When trigonal SnBrI [P3m1] (lattice parameters set to PbBrI values) is calculated with DFT-LDA, the bulk modulus B$_0$ is 16 GPa. We ran DFT (PBEsol) on monoclinic Sc$_3$GaP$_4$ [Cm] and found that its bulk modulus B$_0$ is 69 GPa. We ran EAM (force field) on trigonal PdNi$_2$ [P$\bar{3}$m1] and found that its bulk modulus B$_0$ is 144 GPa. We ran MACE-MPA-0+D3(BJ) (machine-learned potential) on delafossite AgTaN2 [R-3m] and found that its bulk modulus B$_0$ is 175 GPa. We ran DFT (PBE) on orthorhombic YSc$_2$N$_3$ [Immm] and found that its bulk modulus B$_0$ is 181 GPa. When cubic Ag2O [Pn-3m] is calculated with DFT (PBE), the bulk modulus B$_0$ is 70 GPa. We ran PET-OMat-S (machine-learned potential) on monoclinic ZrSi$_3$C$_2$Ge$_2$ [Pm] and found that its bulk modulus B$_0$ is 115 GPa. When Sc2InGaO6 [P-3m1] is calculated with SevenNet-l3i5 (machine-learned potential), the bulk modulus B$_0$ is 153 GPa. When trigonal In$_2$GaP$_3$ [P3m1] is calculated with GFN1-xTB (tight binding), the bulk modulus B$_0$ is 70 GPa. When tetragonal PbAlS$_2$F [P4/mmm] is calculated with DFT (PBEsol), the bulk modulus B$_0$ is 94 GPa. When body-centered cubic columbium is calculated with DFT (PBE), the bulk modulus B$_0$ is 173 GPa. Measurements on Nb (Im-3m) find a bulk modulus of 170.2 GPa (bcc). When tetragonal Zn$_2$HgSeTe$_2$ [I$\bar{4}$m2] is calculated with DFT (PBEsol), the bulk modulus B$_0$ is 51 GPa. We ran DFT (PBE) on TaVN2 [P-6m2] and found that its bulk modulus B$_0$ is 327 GPa. When tetragonal Pb$_3$CdTe$_4$ [I4/mmm] is calculated with GFN1-xTB (tight binding), the bulk modulus B$_0$ is 82 GPa. When tetragonal TiWTe$_8$ [P422] is calculated with PET-OMat-S (machine-learned potential), the bulk modulus B$_0$ is 32 GPa. When monoclinic SnSiO$_4$ [P2$_1$] is calculated with MACE-MPA-0 (machine-learned potential), the bulk modulus B$_0$ is 32 GPa. When orthorhombic Ga$_3$AlAsP$_2$Sb [Amm2] is calculated with PET-OMat-S (machine-learned potential), the bulk modulus B$_0$ is 63 GPa. When TiMoN [P21/c] is calculated with PET-OMAD-S (machine-learned potential), the bulk modulus B$_0$ is 214 GPa. We ran SevenNet-0 (machine-learned potential) on orthorhombic CrTiZrN$_3$ [Imm2] and found that its bulk modulus B$_0$ is 263 GPa. When tetragonal GeSi$_7$ [P$\bar{4}$m2] is calculated with r2SCAN meta-GGA, the bulk modulus B$_0$ is 94 GPa. We ran SevenNet-0 (machine-learned potential) on rhombohedral YCdInO$_4$ [R3m] and found that its bulk modulus B$_0$ is 112 GPa. We ran MACE-MPA-0 (machine-learned potential) on monoclinic TaIrO$_4$ [P2$_1$/c] and found that its bulk modulus B$_0$ is 262 GPa. We ran PET-OMat-S (machine-learned potential) on Au2CoSn [P-6m2] (remark: not the ground state; doubtful: it relaxed to a cell whose proportions differ from the given one's by over 8%) and found that its bulk modulus B$_0$ is 84 GPa. When ZnV2Se4 [Fd-3m] is calculated with MACE-MPA-0 (machine-learned potential), the bulk modulus B$_0$ is 67 GPa.